[r2SCAN meta-GGA] GeO₆SrTe [P312, No. 149]: density = 5.24 g/cm³, energy above competing phases = -58 meV/atom, cohesive energy = 4.75 eV/atom
[r2SCAN meta-GGA] AlCNSi [P3m1, No. 156], spin-unpolarized: density = 3.25 g/cm³, cohesive energy = 6.10 eV/atom
[r2SCAN meta-GGA] Co₄₇Ga₁₆V [Fmm2, No. 42]: density = 8.86 g/cm³, energy above competing phases = 88 meV/atom, cohesive energy = 4.27 eV/atom, states at Fermi level = 0.91 per eV per atom
[r2SCAN meta-GGA] FeHf₅Sb₂ [I4/mcm, No. 140]: density = 12.07 g/cm³, energy above competing phases = 18 meV/atom, cohesive energy = 5.64 eV/atom, states at Fermi level = 0.74 per eV per atom
[r2SCAN meta-GGA] Al₇AsO₄₈Ta₁₆ [Fmmm, No. 69], spin-unpolarized: density = 8.34 g/cm³, cohesive energy = 7.02 eV/atom
[r2SCAN+rVV10] maricite-type FeNaO₄P: density = 3.79 g/cm³, energy above competing phases = 15 meV/atom, cohesive energy = 5.21 eV/atom [observed: density 3.66 g/cm³ (maricite, measured specific gravity, natural mineral)]
[r2SCAN meta-GGA] B₃LaO₁₀Sr₄ [Cm, No. 8]: density = 4.31 g/cm³, energy above competing phases = 9 meV/atom, cohesive energy = 6.39 eV/atom
[r2SCAN+D4] O₁₃Sc₂Te₅ [P1̄, No. 2]: density = 5.51 g/cm³, energy above competing phases = -10 meV/atom